Simulation summary

Compound & Symmetry & Theory & Remark & ΔHf [eV/atom] \\
\hline
RuAl3 & P4_2/mnm & TPSS & doubtful: it includes the strain energy of another functional's geometry & -0.41 \\
MoWS3 & Pm & DFT (PBEsol) & - & -0.73 \\